optB88-vdW//rev-vdW-DF2 gives the reaction Al(CH3)2Cl* → Al(CH3)Cl* + CH3* on Al-terminated θ-CuAl2(001) precovered with 6.8 I per nm² (1.46 nm² cell) (remark: the same calculation in rev-vdW-DF2 missed its lab check on clean surfaces' barriers; the saddle has no imaginary mode on a rigid slab; the surface itself rearranges; the layer rearranges into a higher form than its reference, and a lower one may exist; it binds differently on the clean surface) a ΔEa,app (covered − clean), with gas-phase reference states of 1.65 eV.
rev-vdW-DF2 gives the reaction Mo((CH3)3CN)2(N(CH3)2)2* → Mo((CH3)3CN)(N(CH3)2)2* + (CH3)3CN* on Mo(110) precovered with 14.3 Zn per nm² (1.75 nm² cell) (remark: this method missed its lab check on clean surfaces' barriers; it binds differently on the clean surface) a ΔEa,app (covered − clean), with gas-phase reference states of 5.14 eV.
rev-vdW-DF2 predicts that the reaction RuCp2* → Ru(Cp)* + (Cp)* on Al-terminated RuAl(100) precovered with 14.9 Al per nm² (slab cell with a surface area of 1.61 nm²) (remark: this method missed its lab check on clean surfaces' barriers; the layer is metastable; DFT didn't follow the whole path; it binds differently on the clean surface; the clean surface's value is doubtful) has a ΔEa,app (covered − clean), with gas-phase reference states of -1.76 eV.
optB88-vdW//rev-vdW-DF2 predicts that dissociation of adsorbed SiH2I2 into SiHI2* and H* on the Co/Si-terminated (100) surface of CoSi at a Cp precoverage of 1.9 nm⁻² (slab cell with a surface area of 1.56 nm²) (remark: the same calculation in rev-vdW-DF2 missed its lab check on clean surfaces' barriers; the clean surface's cell may differ in width; the clean surface's value is doubtful) has a ΔEa,app (covered − clean), with gas-phase reference states of -0.21 eV.